Calculated properties

formula  space group  theory  result
half-Heusler SnPtSc  -  HSE06  calculated electronic band gap 0.0 eV
Ga3ScZn2O8  #166  PBEsol  incompressibility 177 GPa
Pb2PdLaSi  #107  r2SCAN  formation energy from the elements -0.5 eV/atom
MgCuAl  Imma  PBEsol  volume 16 A^3/atom